- monoclinic Ag2SbTeSe4 (C2/c, #15): r2SCAN meta-GGA DOS at EF 0.36 per eV per atom